Compound & Symmetry & Case & Theory & Remark & Highest-frequency Γ mode without LO–TO splitting [cm-1] \\
\hline
Ga$_{2}$AlN$_{2}$As & P3m1, No. 156 & at 2 GPa & r²SCAN & without LO-TO splitting & 720 \\
V$_{4}$SnB$_{2}$Se & P-6m2, No. 187 & - & PBEsol & without LO-TO splitting & 673 \\
In$_{4}$PAsBi$_{2}$ & P-42m, No. 111 & - & PET-OMAD-S (machine-learned potential) & without LO-TO splitting & 273 \\
Mn2SnS4 & Cmmm & +0.75% shear strain between [010] and [100] & MACE-MPA-0 (machine-learned potential) & without LO-TO splitting & 282 \\
In3Al3Sb2As4 & P3m1 & at 4 GPa & HSE06 & without LO-TO splitting & 396 \\
NaYSeTe & I212121 & +1.6% biaxial strain in the (001) plane, other dimensions held & PBEsol & doubtful: it relaxed to a cell whose proportions differ from the given one's by over 8%; without LO-TO splitting & 222 \\
ZnCdO$_{2}$ & P4/mmm, No. 123 & uniaxial ε_[001] = +3.6%, ε$_{⊥}$ = 0 & HSE06 & without LO-TO splitting & 419 \\
BaRh$_{2}$GaAs & I4mm, No. 107 & (100) in-plane biaxial strain of -1% & PBEsol & without LO-TO splitting & 270 \\
LaMgPtGe$_{2}$ & I-4m2, No. 119 & - & HSE06 & without LO-TO splitting & 305 \\
C40 titanium disilicide & P6$_{2}$22, No. 180 & - & PET-MAD-S 1.6 (machine-learned potential) & without LO-TO splitting & 386 \\
BaGa$_{3}$Al$_{4}$ & P4/mmm, No. 123 & - & PET-OMat-S (machine-learned potential) & without LO-TO splitting & 305 \\
Ca$_{2}$SnSe$_{3}$ & P-3m1, No. 164 & - & optB88-vdW & without LO-TO splitting & 246 \\
CaIrAu & Imma, No. 74 & - & PBEsol & without LO-TO splitting & 217 \\
Al$_{3}$BP$_{3}$Sb & Amm2, No. 38 & - & r²SCAN & without LO-TO splitting & 587 \\
ZrTiNbN$_{3}$ & P3m1, No. 156 & - & MACE-MPA-0 (machine-learned potential) & without LO-TO splitting & 498 \\
TaHf2W3 & P4/mmm & - & r²SCAN & without LO-TO splitting & 175 \\
Mg$_{5}$ZnSe & P4/mmm, No. 123 & - & PBEsol & without LO-TO splitting & 270 \\
Y$_{5}$LaN$_{6}$ & C2/m, No. 12 & - & PBEsol & without LO-TO splitting & 547 \\
In3GaN4 & R3m & - & r²SCAN & without LO-TO splitting & 671 \\
CaGeN & P4/nmm, No. 129 & uniaxial strain ∥ [001]: +2% & HSE06 & without LO-TO splitting & 728 \\
La$_{2}$SSeH$_{2}$ & P-3m1, No. 164 & - & r²SCAN & without LO-TO splitting & 1017 \\
WPtHg & P4/nmm, No. 129 & fixed WPtAg cell & MACE-MPA-0 (machine-learned potential) & without LO-TO splitting & 193 \\
Sc$_{3}$TiBi$_{2}$P$_{2}$ & P3m1, No. 156 & - & SevenNet-l3i5 (machine-learned potential) & without LO-TO splitting & 336 \\
Al$_{3}$BN$_{4}$ & P-43m, No. 215 & (110) in-plane biaxial strain of -0.5% & r²SCAN+D4 & without LO-TO splitting & 798 \\
Nb$_{2}$Pd$_{3}$ & Immm, No. 71 & uniaxial strain ∥ [010]: +3% & MACE-MPA-0 (machine-learned potential) & without LO-TO splitting & 181 \\
ZnPb$_{2}$S$_{3}$ & Immm, No. 71 & - & MACE-MPA-0 (machine-learned potential) & without LO-TO splitting & 228 \\
B19 TiPd & Pmma & +2.4% biaxial strain in the (100) plane & LDA & without LO-TO splitting & 248 \\
Sr$_{2}$SnO$_{4}$ (strontium orthostannate) & Cmce, No. 64 & at 2.5 GPa & PBEsol & without LO-TO splitting & 759 \\
Ba$_{3}$Sb$_{2}$ (tribarium diantimonide) & P-3m1, No. 164 & - & r²SCAN & without LO-TO splitting & 111 \\
LaHBrI & R3m, No. 160 & at 2 GPa & r²SCAN+D3(BJ) & without LO-TO splitting & 1001 \\
Zr3AgZn2 & P4mm & - & PBEsol & without LO-TO splitting & 197 \\
CaBeSe2 & I-42d & - & PBEsol & without LO-TO splitting & 504 \\